* amorphous InGaZnO4 quenched at 270 K/ps, O atom (bonded to 2 Ga and 1 Zn at 1.83 to 2.03 Å), defect-free, quenched sample 8: r2SCAN with semicore states (remark: such values missed their lab check; a learned potential made the glass) quadrupole coupling C_Q of ¹⁷O 4.25 MHz